Tl2TiW2Se6 (P-62m); r²SCAN+rVV10; shear modulus of elasticity: 34 GPa; Young's modulus: 86 GPa
Ag3In8Ga (C2); DFT-PBEsol; shear modulus of elasticity: 19 GPa; Young's modulus: 51 GPa